compound	symmetry	system	functional	remark	result
bare, unpassivated amorphous InGaZnO4	-	F atom (in a molecule with no bond to the surface; bonded to H; donating an H bond to O) of intact adsorbed HF, θ = 0.86 nm⁻²	r²SCAN ΔSCF on r²SCAN+rVV10 geometries	not checked against measurements; one small patch, and a learned potential made the glass; at best metastable, as a reacted form is lower	F 1s BE shift (reference: F attached to H in HF vapor) -3.52 eV; F 1s CLS in the initial-state approximation, relative to F bonded to H in isolated HF molecules -0.09 eV; final-state effect on the F 1s core-electron binding energy shift from F bonded to H in gaseous HF -3.43 eV
Si on the Sc site at the coincidence interface between Al3Sc(111) and Ti-terminated TiN(111)	-	area per solute 0.87 nm², supercell with 1:4 surface cells, rotation angle 0°, in-plane strains in TiN of -3.4% and -3.4%	RPBE	the same calculation in r2SCAN missed its lab check; an idealized interface, with no sites tried inside the TiN; the conductor would break within itself first	free-surface minus interface segregation energy per solute atom (Rice-Wang, negative = embrittling), with the solute on the TiN fracture surface 0.68 eV
Ni/Si-terminated NiSi(111) bearing a Me-amd adlayer	-	1.16 nm² cell, Me-amd: N,N'-dimethylacetamidinate	r²SCAN+rVV10//rev-vdW-DF2	not checked against measurements; a forced packing, past saturation	average formation energy ΔE_form per adsorbed species at 4.3 adsorbates/nm², with gaseous CH4, NH3 and H2 as references 4.10 eV; average formation energy ΔE_form per adsorbed species at 5.2 adsorbates/nm², with gaseous CH4, NH3 and H2 as references 4.79 eV
amorphous MoO3 slab with a surface OH density of 4.1 per nm², modeling the native oxide on molybdenum	-	HfCl4 adsorbed on a full inhibitor layer of acetic acid (bound by AcOH + OH* → C2H3O2* + H2O; 4.1 per nm²), surface cell area 1.46 nm²	ωB97M-V//r²SCAN+rVV10	not checked against measurements; a structure isn't fully relaxed; includes a rearrangement of the surface; one patch of a glass that a learned potential made; the reference layer relaxed to a lower form	E_ads of the molecule (negative = bound) -1.30 eV
bare TiN(100)	-	C atom (bonded to 2 H, C and Ga) of intact adsorbed GaEt3, coverage 0.86 per nm²	RPBE ΔSCF on r²SCAN+rVV10 geometries	not checked against measurements; the hole is probably overscreened in this small cell	core-level C 1s binding-energy shift (relative to C bonded to 2 H, C and Ga in gaseous GaEt3, after adding the adsorbate-free surface's work function) -2.08 eV
B-ditantalum pentoxide	-	W dopant on a Ta site	HSE06	a charge may not be stable	lowest thermodynamically stable charge state -3 e
4H-SiC(000-1) that is otherwise covered with H	-	reaction SiH2(g) + CH3* → CH2(SiH3)* (insertion in a surface bond) at a surface C atom, H adsorbed on a neighbouring C atom, 0.98 nm² slab cell	RPBE//r²SCAN+rVV10	not checked against measurements; a structure isn't fully relaxed	adsorption energy of the reactant before it reacts (negative values mean binding) -0.16 eV; energy change on going from the separated reactants to the product -1.81 eV
H in place of one Cu atom 1.0 Å below the Al-terminated θ-CuAl2(001) surface	-	H sits at the side of the vacancy, whose formation is included	rev-vdW-DF2	this method missed its lab check on pure metals	substitution energy (H taken from gaseous ½ H2, Cu returned to solid Cu) 1.03 eV; segregation energy E_seg with respect to the same type of site at a depth of 3.5 Å (negative if this site is favoured) -0.43 eV
amorphous SiO2 surface bearing 4.1 OH groups per nm²	-	reaction O-H* + WF6 → O-WF5* + HF at a full inhibitor layer of acetic acid (bound by AcOH + OH* → C2H3O2* + H2O; 3.4 per nm²), surface cell area 1.45 nm², p = 10 Pa	transition-state theory on optB88-vdW//r²SCAN+rVV10	not checked against measurements; one patch of a glass that a learned potential made; the slab has a lower form; with estimated vibrations	log10 of the rate constant from the adsorbed state in s⁻¹ at 400 °C -2.9
cleavage of the silicon–bromine bond by aqueous F⁻ on a halogen-etched silicon surface modeled as a Si(SiH3)3–Br cluster	-	explicit solvation by 3 further H2O, 1 mol dm⁻³ etchant, by an associative mechanism	LC-ωPBE-D3(BJ)/SMD//B3LYP-D4	this method missed its lab check; the change with temperature is unreliable; rough, as its top isn't a saddle	log10 of the per-bond transition state theory rate in s⁻¹ at 80 °C in 1 M etchant 3.1
Si(100)-(2×1), with one OH and one H on each dimer, and every OH on the same side of the row	-	etch step (*Si)2(*SiH)Si(OH) + HBr(g) → (*Si)(*SiH)SiBr(OH) + *SiH (HBr breaking the Si-Si back bond), 1.18 nm² cell	r²SCAN+rVV10	-	zero-point correction to the adsorption energy before reaction 0.04 eV; zero-point contribution to the reaction energy, referenced to the separated reactants and taken to the product 0.08 eV
the gas-phase dissociative electron attachment e⁻ + SiF(OH)2 → SiF(OH)⁻ + OH	-	-	PBE0-D3(BJ)//ωB97X-D3(BJ)	not checked against measurements	reaction threshold energy from thermochemistry at 0 K 3.35 eV
addition reaction RuOF4 + CH3OH → Ru(CH3O)(OH)F4 in the gas phase	-	-	transition-state theory with Eckart tunneling on ωB97M-V//ωB97X-D3(BJ)	not checked against measurements; spin-contaminated; needs a change of spin, so may be far slower; may be far slower at low pressure	log10 of the per-collision reaction probability at 100 °C for the triplet pathway in the high-pressure limit -16.5; log10 of the per-collision reaction probability at 200 °C for the triplet pathway in the high-pressure limit -13.9; log10 of the per-collision reaction probability at 300 °C for the triplet pathway in the high-pressure limit -12.2; log10 of the per-collision reaction probability at 400 °C for the triplet pathway in the high-pressure limit -10.9
α-gallium sesquioxide	R-3c, no. 167	Mo dopant on a Ga site, charge state +3	r2SCAN	-	Mo-O bond length (3 nearest O atoms) 1.81 Å; k_stretch(Mo–O) for the 3 nearest O atoms 20.4 eV/Å²; d(Mo–O) for the 4th–6th nearest O atoms 2.04 Å; bond-stretching force constant k between Mo and its 4th through 6th closest O atoms 4.3 eV/Å²
hexagonal wurtzite AlN with a cation-site Be fraction of 2.08% and an anion-site O fraction of 2.08%	-	stress-free, Al47BeN47O SQS supercell, one configuration	LDA	-	c-axis longitudinal acoustic velocity with piezoelectric stiffening 10.98 km/s
gas-phase reaction BCl2(OMe) → BHCl2 + HCHO	-	-	PBE0-D3(BJ)	not checked against measurements	enthalpy of activation at 298 K (one step) 274.7 kJ/mol; entropy of activation at 298 K and 1 bar (one step) -6 J/(mol K)